Computed values

In7As6Sb [I-4m2, no. 119], Sn dopant on an In site (site 4 of 4), x_Sn = 7.14% by PW91 → calculated energy of the lowest unoccupied state relative to the highest occupied state 0.000 eV
Cd2Zn3S3Te2 [R3m, no. 160] by PBE+D3(BJ) → calculated energy of the lowest unoccupied state relative to the highest occupied state 0.000 eV
Li3Cl2Br [C2/m, no. 12], S dopant on a Br site, 1 out of 5 by r2SCAN meta-GGA (remark: doubtful) → calculated energy of the lowest unoccupied state relative to the highest occupied state 1.358 eV
FeSi-type ruthenium monosilicide, Ge dopant on a Si site, 1 out of 16 by DFT-LDA → calculated energy of the lowest unoccupied state relative to the highest occupied state 0.199 eV
WMoSTe3 [P3m1, no. 156], Nb dopant on a Mo site, 1 out of 4 by rev-vdW-DF2 (remark: doubtful: the moment doesn't fit the electron count, so bands are partly filled on this k-mesh) → calculated energy of the lowest unoccupied state relative to the highest occupied state 0.000 eV
Bi4Se3Te3 [Cm, no. 8], neutral vacant Se site (site 1 of 3), 30-atom simulation cell by r2SCAN+D3(BJ) → calculated energy of the lowest unoccupied state relative to the highest occupied state 0.144 eV
Al5BP6 [Cm, no. 8], neutral H interstitial defect, 36-atom simulation cell by PBE+D3(BJ) → calculated energy of the lowest unoccupied state relative to the highest occupied state 0.370 eV
Sn2GeSi5 [Cmm2, no. 35] by vdW-DF-cx → calculated energy of the lowest unoccupied state relative to the highest occupied state 0.187 eV
Si4N4SO [Cm, no. 8], neutral vacant N site (site 2 of 2), 30-atom simulation cell by DFT (PBE) (remark: doubtful) → calculated energy of the lowest unoccupied state relative to the highest occupied state 0.233 eV
In5Ga2N7 [R3m, no. 160] by PBEsol+D3(BJ) → calculated energy of the lowest unoccupied state relative to the highest occupied state 0.000 eV
Sn5Si [P-3m1], In substituting for Sn (site 4 of 5), 1 in 30 by DFT (PBE) → calculated energy of the lowest unoccupied state relative to the highest occupied state 0.000 eV
HfZrSe4 [P2_1/m, no. 11], P dopant on a Se site (next to 2 Hf and 1 Zr), x_P = 6.25% by DFT (PBE) → calculated energy of the lowest unoccupied state relative to the highest occupied state 0.000 eV
SiGe [P-3m1], P substituting for Ge (site 2 of 3), 1 in 24 by HSEsol → calculated energy of the lowest unoccupied state relative to the highest occupied state 0.000 eV
chalcopyrite BeSnAs2 [I-42d, no. 122], neutral As antisite on the Sn site, 32-atom simulation cell by DFT (PBEsol) → calculated energy of the lowest unoccupied state relative to the highest occupied state 0.000 eV
rock-salt lead selenide [Fm-3m, no. 225], neutral Se antisite on the Pb site, 32-atom simulation cell by AM05 → calculated energy of the lowest unoccupied state relative to the highest occupied state 0.000 eV
Ge15Si [P3m1, no. 156], neutral vacant Ge site (site 10 of 15), 48-atom simulation cell by HSE06 hybrid DFT (remark: doubtful: the moment doesn't fit the electron count, so bands are partly filled on this k-mesh) → calculated energy of the lowest unoccupied state relative to the highest occupied state 0.000 eV, net spin magnetisation per cell 1 μ_B, largest single-site spin moment (m_max) 0.134 μ_B